Calculated properties

formula, system, functional, remark, mean bond length of Nb [Å], shortest bond of Nb [Å], effective coordination number of Nb, largest displacement of Nb from its ideal site [Å], largest displacement of O from its ideal site [Å]
perovskite-type CaTiO3 in which sodium replaces 2 of the calcium atoms and niobium replaces 2 of the titanium atoms in 8 formula units, "SQS, no configurational averaging, zero stress, space group: P1", r2SCAN+rVV10, not checked against measurements, 1.971, 1.897, 5.8, 0.10, 0.54